DFT results

Crystal  System  Theory  Result
[Ti(NO2)(OH)3(H2O)] in water  distorted octahedral, singlet, ligand bound by 2 O; ligand, in any protonation state: nitrite  B3LYP-D4/C-PCM with no outer waters  length of the O–H bond to the most positive H atom 0.971 Å; E_ZPE 190.6 kJ mol⁻¹; Ti coordination number 6
Zn(SO4)2(H2O)4²⁻ (aq)  octahedral, singlet, ligand bound by 2 sulfuryl O; ligand, in any protonation state: sulfate  B3LYP-D4/C-PCM with no outer waters  length of the O–H bond to the most positive H atom 0.970 Å; E_ZPE 352.4 kJ mol⁻¹; Zn coordination number 6
aqueous-phase [Ru(HO2)(OH)4(H2O)]−  octahedral, triplet, ligand bound by 1 O, protonated at O; ligand, in any protonation state: peroxide  B3LYP-D4/C-PCM with no outer waters  length of the O–H bond to the most positive H atom 0.973 Å; E_ZPE 248.3 kJ mol⁻¹; Ru coordination number 6
aqueous species Ga(C3H10N2)(H2O)4³⁺  octahedral, singlet, ligand bound by 2 amine N; ligand, in any protonation state: 1,3-diaminopropane  B3LYP-D4/C-PCM with no outer waters  length of the O–H bond to the most positive H atom 0.974 Å; E_ZPE 648.9 kJ mol⁻¹; Ga coordination number 6
[La(C2H4NO2)(H2O)8]²⁺(aq)  tricapped trigonal prismatic, singlet, ligand bound by 1 carboxyl O; ligand, in any protonation state: glycinate  B3LYP-D4/C-PCM with no outer waters  length of the O–H bond to the most positive H atom 0.970 Å; E_ZPE 680.8 kJ mol⁻¹; La coordination number 9
[Zn(C2H7NO)2(H2O)2]²⁺(aq)  octahedral, singlet, ligand bound by 2 alcohol OH and 2 amine N, protonated at coordinated alcohol O ×2; ligand, in any protonation state: ethanolamine  B3LYP-D4/C-PCM with no outer waters  length of the O–H bond to the most positive H atom 0.971 Å; E_ZPE 658.9 kJ mol⁻¹; Zn coordination number 6
[Sn(C6H4O2)(H2O)2] in water  distorted seesaw, singlet, ligand bound by 2 phenolic O; ligand, in any protonation state: catecholate  B3LYP-D4/C-PCM with no outer waters  length of the O–H bond to the most positive H atom 0.971 Å; E_ZPE 349.9 kJ mol⁻¹; Sn coordination number 4
[RuOF3(OH)(H2O)] in water  distorted octahedral, singlet  B3LYP-D4/C-PCM with no outer waters  length of the O–H bond to the most positive H atom 0.973 Å; E_ZPE 130.0 kJ mol⁻¹; Ru coordination number 6
[Ag(CH2N5)(H2O)] in water  linear, singlet, ligand bound by 1 ring N; ligand, in any protonation state: 5-aminotetrazolate  B3LYP-D4/C-PCM with no outer waters  length of the O–H bond to the most positive H atom 0.972 Å; E_ZPE 201.8 kJ mol⁻¹; Ag coordination number 2
aqueous [Ga(C2H4N4)(OH)(H2O)4]²⁺  octahedral, singlet, ligand bound by 1 ring N, protonated at ring N; ligand, in any protonation state: 3-amino-1,2,4-triazole  B3LYP-D4/C-PCM with no outer waters  length of the O–H bond to the most positive H atom 0.973 Å; E_ZPE 504.4 kJ mol⁻¹; Ga coordination number 6
aqueous [Cu(C2H3O2)(OH)]⁻  linear, singlet, ligand bound by 1 carboxyl O; ligand, in any protonation state: acetate  B3LYP-D4/C-PCM with no outer waters  length of the O–H bond to the most positive H atom 0.969 Å; E_ZPE 162.8 kJ mol⁻¹; Cu coordination number 2
aqueous species In(NH2OH)2(H2O)4³⁺  octahedral, singlet, ligand bound by 2 O on N, protonated at amine N ×2; ligand, in any protonation state: hydroxylamine  B3LYP-D4/C-PCM with no outer waters  length of the O–H bond to the most positive H atom 0.974 Å; E_ZPE 491.5 kJ mol⁻¹; In coordination number 6
[Cr(SO4)(H2O)5]+ (solvent: water)  octahedral, quartet, ligand bound by 1 sulfuryl O; ligand, in any protonation state: sulfate  B3LYP-D4/C-PCM with no outer waters  length of the O–H bond to the most positive H atom 0.974 Å; E_ZPE 380.9 kJ mol⁻¹; Cr coordination number 6
aqueous [Cu(C7H3NO4)(H2O)2]  square pyramidal, doublet, ligand bound by 2 carboxyl O and 1 ring N; ligand, in any protonation state: dipicolinate  B3LYP-D4/C-PCM with no outer waters  length of the O–H bond to the most positive H atom 0.972 Å; E_ZPE 379.3 kJ mol⁻¹; Cu coordination number 5
MnF3(OH)²⁻ (aq)  tetrahedral, sextet  B3LYP-D4/C-PCM with no outer waters  length of the O–H bond to the most positive H atom 0.967 Å; E_ZPE 38.2 kJ mol⁻¹; Mn coordination number 4
[Co(C3H4N2)(OH)(H2O)4]+ (solvent: water)  octahedral, quartet, ligand bound by 1 ring N, protonated at ring N; ligand, in any protonation state: pyrazole  B3LYP-D4/C-PCM with no outer waters  length of the O–H bond to the most positive H atom 0.971 Å; E_ZPE 479.2 kJ mol⁻¹; Co coordination number 6
[Co(HPO4)(H2O)5]+ (solvent: water)  octahedral, singlet, ligand bound by 1 phosphoryl O, protonated at phosphoryl O; ligand, in any protonation state: phosphate  B3LYP-D4/C-PCM with no outer waters  length of the O–H bond to the most positive H atom 0.975 Å; E_ZPE 415.6 kJ mol⁻¹; Co coordination number 6
aqueous C4H4O4  singlet, protonated at carboxyl O ×2; ligand, in any protonation state: maleate  B3LYP-D4/C-PCM with no outer waters  length of the O–H bond to the most positive H atom 0.978 Å; E_ZPE 214.4 kJ mol⁻¹
aqueous [CoF(OH)(H2O)4]⁺  octahedral, singlet  B3LYP-D4/C-PCM with no outer waters  length of the O–H bond to the most positive H atom 0.974 Å; E_ZPE 310.6 kJ mol⁻¹; Co coordination number 6
Ce(SO4)2(OH)(H2O)5²⁻ (aq)  dodecahedral, doublet, ligand bound by 2 sulfuryl O; ligand, in any protonation state: sulfate  B3LYP-D4/C-PCM with no outer waters  length of the O–H bond to the most positive H atom 0.969 Å; E_ZPE 439.2 kJ mol⁻¹; Ce coordination number 8
[Sc(SO4)(H2O)5]+ (solvent: water)  pentagonal bipyramidal, singlet, ligand bound by 2 sulfuryl O; ligand, in any protonation state: sulfate  B3LYP-D4/C-PCM with no outer waters  length of the O–H bond to the most positive H atom 0.971 Å; E_ZPE 367.3 kJ mol⁻¹; Sc coordination number 7
aqueous [Ga(C6H5N3)(OH)(H2O)4]²⁺  octahedral, singlet, ligand bound by 1 ring N, protonated at ring N; ligand, in any protonation state: benzotriazole  B3LYP-D4/C-PCM with no outer waters  length of the O–H bond to the most positive H atom 0.973 Å; E_ZPE 584.5 kJ mol⁻¹; Ga coordination number 6
aqueous [MoCl2(OH)2(H2O)2]⁻  octahedral, quartet  B3LYP-D4/C-PCM with no outer waters  length of the O–H bond to the most positive H atom 0.972 Å; E_ZPE 198.9 kJ mol⁻¹; Mo coordination number 6
[Co(C6H5O2)(H2O)4]+ (solvent: water)  octahedral, quartet, ligand bound by 1 phenolic O and 1 phenolic OH, protonated at coordinated phenolic O; ligand, in any protonation state: catecholate  B3LYP-D4/C-PCM with no outer waters  length of the O–H bond to the most positive H atom 0.971 Å; E_ZPE 514.0 kJ mol⁻¹; Co coordination number 6